Simulation summary

## AuZn [P21/m]
r2SCAN meta-GGA results
d_avg (Zn site to first-shell neighbours): 2.747 Å

## Ir4Zn3In3 [P2/m]
r2SCAN meta-GGA results
d_avg (Zn site to first-shell neighbours): 2.831 Å